ωB97X-D3(BJ) predicts that gaseous ZrEt (name: ethylzirconium) (remark: a ground state's spin is unsure) has a Zr partial atomic charge (Hirshfeld) of 0.17 e, a Hirshfeld fragment charge of C2H5 of -0.17 e, a Hirshfeld spin population ρ_spin(Zr) of 0.98 and a Hirshfeld spin population of the C2H5 ligand of 0.02. ωB97X-D3(BJ) gives gaseous ZrF2(NMe2)2⁺ (doublet, cation of: bis(dimethylamido)difluorozirconium) a Zr partial atomic charge (Hirshfeld) of 0.95 e, a Hirshfeld net atomic charge on each fluorine of -0.25 e, a least positive Hirshfeld partial charge on a dimethylamido (NMe2) ligand of 0.11 e, a highest Hirshfeld charge on an NMe2 ligand of 0.45 e, a Hirshfeld spin population ρ_spin(Zr) of -0.04 and a Hirshfeld spin on each F of 0.00.